DFT results

| Compound | Space group | System | Method | Result |
|---|---|---|---|---|
| rock-salt SnSe | Fm-3m, #225 | lithium substituting for tin (LiSn), 1-in-16 replacement | SevenNet-l3i5 (machine-learned potential) | substitution energy -1.3 eV |
| A15 Nb3Pb | Pm-3n, #223 | - | PBEsol | electronic DOS in a window of about ±0.4 eV centered on the Fermi energy 1.178 states/eV per atom; maximum zone-centre vibrational frequency of the computational cell 188.5 cm⁻¹ |